First-principles data

Ge1 Se1 Th1 (I4/mmm) / r2SCAN+rVV10 / magnetic moment per atom 0.00 μB/atom